DFT results

wurtzite AlN, Cr at the Al position, RTA at 300 K, q = -1, S = 4/2, n_def = 1×10²⁰ cm⁻³, without phonon–carrier scattering by PBEsol (partly with r²SCAN force constants) + T-matrix and Boltzmann transport (remark: the same calculation in r2SCAN missed its lab check on dopants that give free carriers; the defect's scattering is probably a little low; leaves out scattering by the defect's spin or reorientation; sensitive to a small gap between the defect's levels) -> frequency below which phonons contribute 50% of κ_L 5.9 THz, MFP at the 50% point of the phonon thermal conductivity accumulation function 68 nm
bixbyite In2O3 (space group Ia-3), Ni on In's site, S6-symmetric In site, charge -1, 2 unpaired electrons, no free-carrier scattering, 1e20 defects/cm³, 300 K, relaxation-time approximation by HSE06 (partly with r²SCAN force constants) + T-matrix and Boltzmann transport (remark: the same calculation in r2SCAN missed its lab check on dopants that give free carriers; the defect's scattering is probably a little low; leaves out scattering by the defect's spin or reorientation) -> frequency below which phonons contribute 50% of κ_L 1.5 THz, MFP at the 50% point of the phonon thermal conductivity accumulation function 120 nm
rutile SnO2 (space group P42/mnm), Mg on Sn's site, charge -1, 1 unpaired electron, no free-carrier scattering, 1e20 defects/cm³, 300 K, relaxation-time approximation by PBEsol (partly with r²SCAN force constants) + T-matrix and Boltzmann transport (remark: the same calculation in r2SCAN missed its lab check on dopants that give free carriers; the defect's scattering is probably a little low; leaves out scattering by the defect's spin or reorientation; the change in the bonds probably reaches beyond the atoms calculated; sensitive to a small gap between the defect's levels) -> frequency below which phonons contribute 50% of κ_L 2.5 THz, MFP at the 50% point of the phonon thermal conductivity accumulation function 61 nm
diamond cubic Si (space group Fd-3m, no. 227), interstitial Ta, RTA at 300 K, q = +2, S = 3/2, n_def = 1×10²⁰ cm⁻³, without phonon–carrier scattering by HSE06 (partly with r²SCAN force constants) + T-matrix and Boltzmann transport (remark: the same calculation in r2SCAN missed its lab check on dopants that give free carriers; leaves out scattering by the defect's spin or reorientation) -> frequency below which phonons contribute 50% of κ_L 1.2 THz, MFP at the 50% point of the phonon thermal conductivity accumulation function 830 nm
C (space group Fd-3m), Ni on C's site, charge +2, no free-carrier scattering, 1e20 defects/cm³, 300 K, relaxation-time approximation by PBEsol (partly with r²SCAN force constants) + T-matrix and Boltzmann transport (remark: the same calculation in r2SCAN missed its lab check on dopants that give free carriers; from a small supercell, whose images affect the defect strongly) -> frequency below which phonons contribute 50% of κ_L 10 THz, MFP at the 50% point of the phonon thermal conductivity accumulation function 250 nm